First-principles data

gaseous Ru(CO)3(N2), name: tricarbonyl(dinitrogen)ruthenium by binary-encounter-Bethe (BEB) theory on G0W0 levels//ωB97X-D3(BJ) (remark: not checked against measurements) => total electron-impact ionization cross section at 50 eV 16.7 Å², total electron-impact ionization cross section at 70 eV 18.2 Å², total electron-impact ionization cross section at 100 eV 18.3 Å², total electron-impact ionization cross section at 200 eV 15.4 Å², total electron-impact ionization cross section at 500 eV 9.51 Å², total electron-impact ionization cross section at 1000 eV 5.89 Å²
polar orthorhombic HfO₂ (#29), Sc_Hf-Si_Hf, charge 0, spin 1/2, about C1 symmetry, nucleus: O with 3 Hf at 2.01 to 2.22 Å, 2.77 Å from the atom with the most spin by DFT-HSE06 (remark: a lower, rearranged state exists; the electron may be partly the host's own) => isotropic ¹⁷O hyperfine coupling a -6.77 MHz, axial ¹⁷O hyperfine coupling b (A∥ = a + 2b) -5.58 MHz, quadrupole coupling eQVzz/h of ¹⁷O 1.82 MHz, field-gradient asymmetry η 0.41, net spin on the atom (in its Voronoi cell) 0.030 electrons, net s spin on the atom (in its PAW sphere) 0.001 electrons
monoclinic ZrO2 (P21/c), Pd on Zr's site, charge +1, spin 1/2, about C1 symmetry, nucleus: Pd with 6 O at 1.94 to 2.11 Å, part of the defect, 2.0 Å from the atom with the most spin by DD-PBE0 on HSE06 geometries (remark: transition-metal guests' couplings missed their lab check; a lower, rearranged state exists; the orbital term is left out, and may be large) => axial ¹⁰⁵Pd hyperfine coupling b (A∥ = a + 2b) 4.53 MHz
reaction CH3OH* → CH3* + OH* on Ir(111) precovered with 1.9 hfac per nm², 1.61 nm² cell, hfac: hexafluoroacetylacetonate by harmonic transition-state theory on optB88-vdW//rev-vdW-DF2 (remark: the same calculation in rev-vdW-DF2 missed its lab check on clean surfaces' barriers; the layer rearranges into a higher form than its reference, and a lower one may exist) => log10 of the backward rate constant in s⁻¹ (300 °C, per site at unit coverages) -3.3
2H-MoSe2 (P63/mmc) with I on 6.25% of the Se sites (2.0×10²¹ cm⁻³), bulk layered crystal, periodic array of neutral dopants, at the undoped r2SCAN+rVV10 lattice, no spin-orbit coupling by HSE06 on r2SCAN+rVV10 geometries (remark: not checked against measurements; its carriers are neither clearly free nor bound; the conduction band edge is ill-defined) => shift on doping of the lowest level into which the conduction band edge splits (majority spin) -0.790 eV, spectral weight of the lowest level into which the conduction band edge splits (majority spin) 21 %, shift on doping of the second-lowest level into which the conduction band edge splits (majority spin) -0.272 eV, spectral weight of the second-lowest level into which the conduction band edge splits (majority spin) 31 %, shift on doping of the third-lowest level into which the conduction band edge splits (majority spin) -0.074 eV, spectral weight of the third-lowest level into which the conduction band edge splits (majority spin) 24 %
gas-phase oxidative addition Rh(EtCp)(CO) + SiH2Cl2 → Rh(SiH2Cl)(EtCp)Cl(CO) by ωB97X-D3(BJ) => Hirshfeld charge on the Rh in the first reactant 0.21 e, Si-Cl distance (reacting bond in the second reactant) 2.04 Å, Si-Cl Mayer bond order (reacting bond in the second reactant) 1.18, Hirshfeld charge on the Si in the second reactant 0.35 e
α-cristobalite SiO₂(101) slab with single (Q3) silanols at a coverage of 4.9 nm⁻², C atom (in C12H14O3Y; bonded to H, O and 2 C) of the adsorbed product of the step O-Y(MeCp)2* + O3 → O-Y(MeCp)(MeCpO3)* (earlier: Y(MeCp)3 binds at O-H and loses MeCp as MeCpH), coverage 0.61 per nm² by PBEsol ΔSCF on r2SCAN+rVV10 geometries (remark: its lab check passed, but had no case like this; the product may have lower forms) => core-level C 1s binding energy (from the vacuum level of the adsorbate-free surface, calibrated to one measured line) 291.66 eV
amorphous In-Ga-Zn oxide (In:Ga:Zn = 2:1:3), O atom (of a hydroxyl; neighbours Zn at 1.99 Å (which has 4 O), Zn at 2.13 Å (4 O), Zn at 2.16 Å (5 O); H at 0.987 Å; 0.99 Å from the defect) at interstitial H (charge +1; as a hydroxyl; nearest metals Zn at 2.3 Å, Zn at 2.5 Å, Zn at 2.5 Å, Zn at 2.6 Å and Ga at 2.8 Å) by DFT-r2SCAN (remark: not checked against measurements; a learned potential made the glass; without the cell's charged background, about 0.2 eV higher per unit of positive charge; with the core hole its sign may differ) => initial-state O 1s binding-energy shift (relative to its element's mean in the defect-free film) 0.89 eV, initial-state O 1s binding-energy shift (relative to the same atom without the defect) 1.15 eV
Mo(110) slab with a p(2×1) array of O adatoms in threefold-coordinated hollows (½ monolayer), C atom (in C13H17HfO; bonded to 3 H and C; 4.8 Å above the adsorbate-free surface's top heavy atom) of reacted Hf(MeCp)2Me(OMe) (split into C13H17HfO (on Mo and O) and CH3 (on Mo)), coverage 0.55 per nm² by r2SCAN ΔSCF on r2SCAN+rVV10 geometries (remark: its lab check passed, but had no case like this; other products may be lower; the hole is probably overscreened in this small cell; a charge-transfer final state, so the main line may lie higher) => core-level C 1s binding energy (from the Fermi level, calibrated to one measured line) 285.96 eV
O adatom on W(211) by r2SCAN+rVV10 (remark: this method missed its lab check on barriers; the program warned about an electronic state; the slab's magnetism may be an artefact) => hopping diffusion barrier in the easiest direction 1.024 eV, hopping diffusion barrier in the second easiest direction 1.710 eV
vacancy on the Ga site near the interface of SiO₂ and GaN (11̄00), 1.5 Å into the GaN from interface 2, at a site bonded to 4 N by DFT-HSE06 (remark: one site in one model) => net spin moment (charge state -2) 1 μB, shortest distance across the vacancy, N-N (charge state -2) 3.54 Å, largest Hirshfeld spin of one atom, on N (charge state -2) 0.78 μB
gas-phase reaction HfFI₃ + HI → HfI₄ + HF by ωB97X-D3(BJ) => reaction entropy at 298 K and 1 bar -24.1 J/(mol K), zero-point contribution to the reaction enthalpy 6.5 kJ/mol